{"formula": "triclinic ordered Hf0.5Ti0.5Nb0.5Ta0.5C2", "sg": "P-1", "case": "biaxially strained by -0.8% in the (100) plane", "xc": "GGA-PBEsol", "density of states N(E) averaged over approximately E_F ± 0.4 eV [states/eV per atom]": 0.287, "strain energy [meV atom⁻¹]": 2.672, "⟨σ_∥⟩ (tension positive) [GPa]": -5.001}
{"formula": "trigonal HfSn2PtS8", "sg": "P3m1", "case": "under biaxial strain of +3.6% in the (0001) plane, other dimensions fixed", "xc": "r2SCAN+rVV10", "computed minimum direct band gap [eV]": 1.555}
{"formula": "tetragonal ordered Ir2Mg0.5Zn0.5Ti", "sg": "I4/mmm", "xc": "MS1", "density of states N(E) averaged over approximately E_F ± 0.2 eV [states/eV per atom]": 0.112}
{"formula": "TiNb3Co7Cu", "sg": "R3m", "xc": "PBEsol+DMFT", "largest screened d-shell local moment in the paramagnetic phase [μB]": 0.259, "largest instantaneous d-shell magnetic moment [μB]": 1.761, "mass enhancement m*/m": 1.373}
{"formula": "cubic ScAuPd4", "sg": "F-43m", "xc": "GGA-PBEsol", "mean atomic volume [Å³ per atom]": 16.2}
{"formula": "Ge2Te5", "sg": "C2/m", "xc": "HLE17", "directional harmonic mean hole mass ⟨1/m_h*⟩⁻¹ [m_e]": 0.080}
{"formula": "tetragonal Fe3Ir", "sg": "P4/mmm", "case": "under biaxial strain of +3.6% in the (001) plane, other dimensions fixed", "xc": "LDA", "remark": "doubtful", "mean Fermi speed [10⁵ m/s]": 3.108}
{"formula": "tetragonal Ag3CuS2", "sg": "I41/a", "xc": "GGA-PBEsol", "absorption edge at α = 10 μm⁻¹ [eV]": 1.685, "589 nm reflectivity [%]": 41.62, "refractive index at 589 nm": 4.135, "imaginary part of the refractive index at 589 nm": 1.402, "refractive index at 193 nm": 1.731, "imaginary part of the refractive index at 193 nm": 1.730}
{"formula": "monoclinic Sr3Ga2As4", "sg": "C2/c", "case": "biaxially strained by -1.6% in the (100) plane", "xc": "PET-OMAD-S+D3(BJ) (machine-learned potential)", "strain energy [meV atom⁻¹]": 4.224, "⟨σ_∥⟩ (tension positive) [GPa]": -1.730}
{"formula": "rhombohedral ordered Sc0.5In0.5N", "sg": "R-3m", "xc": "r²SCAN", "wavenumber of the lowest-lying optical phonon at the Brillouin zone centre (negative if imaginary) [cm⁻¹]": 139.2}
{"formula": "tetragonal MgFe2B2", "sg": "I4/mmm", "xc": "RPA@PBEsol", "remark": "not the ground state; doubtful: it includes the strain energy of another functional's geometry", "formation energy per atom [eV atom⁻¹]": -0.13}
{"formula": "tetragonal Co2PdNi9", "sg": "P4/mmm", "xc": "GGA-PBEsol", "net magnetic moment μ [μ_B/atom]": 0.83}
{"formula": "Cr4Al11", "sg": "P-1", "case": "at 12 GPa", "xc": "r²SCAN", "remark": "doubtful: the cells may differ in a second way, such as a distortion that only some of them made, so their differences needn't come from the stated change", "mean atomic volume [Å³ per atom]": 13.2}
{"formula": "SiN2", "sg": "Pa-3", "case": "-2.4% uniaxial strain along [001]", "xc": "PET-OMat-S (machine-learned potential)", "mean atomic volume [Å³ per atom]": 7.4}
{"formula": "trigonal Fr3RbNa2BiAs", "sg": "P3m1", "xc": "HSE12s", "computed VBM–CBM gap [eV]": 0.19}
{"formula": "tetragonal Li2CN2", "sg": "I4/mmm", "case": "biaxially strained by -0.5% in the (001) plane", "xc": "HSE06@PBE", "computed minimum direct band gap [eV]": 4.849}
{"formula": "orthorhombic SrNi3B", "sg": "Imma", "xc": "r²SCAN", "bulk modulus B_0 [GPa]": 106}
{"formula": "trigonal Ni3CuInBi", "sg": "P3m1", "xc": "PET-OMat-S (machine-learned potential)", "remark": "without LO-TO splitting", "highest phonon wavenumber at q = 0 (without LO–TO splitting) [cm⁻¹]": 196}
{"formula": "TiAlO3", "sg": "Pnma", "xc": "MACE-MPA-0 (machine-learned potential)", "VRH shear modulus G [GPa]": 99.08, "Hill-averaged Young's modulus [GPa]": 257.7, "Hill-averaged Poisson ratio": 0.300, "longitudinal sound velocity v_l (polycrystalline) [km/s]": 8.820, "polycrystalline shear wave velocity [km/s]": 4.710, "Θ_D (elastic) [K]": 749.3}
{"formula": "PtNi2In4", "sg": "R-3m", "case": "-1.5% uniaxial strain along [0001]", "xc": "MACE-MPA-0 (machine-learned potential)", "mean atomic volume [Å³ per atom]": 19.9}
{"formula": "Na4HgP2", "sg": "R-3m", "xc": "GGA-PBEsol", "directional harmonic mean hole mass ⟨1/m_h*⟩⁻¹ [m_e]": 0.729}
{"formula": "tetragonal CdSc2Zr", "sg": "P4/mmm", "xc": "GGA-PBEsol", "mean atomic volume [Å³ per atom]": 21.9}
{"formula": "rhombohedral Cs4Ag4Tl4BiSb3", "sg": "R3m", "xc": "GGA-PBEsol", "density ρ [g/cc]": 6.970, "average nearest-neighbor distance [Å]": 3.111, "length of lattice vector a [Å]": 9.583, "unit cell dimension c [Å]": 21.16, "average Ag-site bond length (first coordination sphere) [Å]": 2.929}
{"formula": "orthorhombic TiRuPtCu", "sg": "Pmmm", "case": "at a pressure of 6 GPa", "xc": "HSE", "mean atomic volume [Å³ per atom]": 13.4}